Calculated properties

Compound  Space group  Case  Method  Remark  Substitution energy [eV]
PtCuAl  P3̄m1  palladium substituting for platinum, 1 of 12 replaced  OFR2  doubtful: it includes the strain energy of another functional's geometry  0.3
W₂Si  I4/mcm  tin substituting for silicon, 1 of 8 replaced  rSCAN  doubtful: it includes the strain energy of another functional's geometry  4.2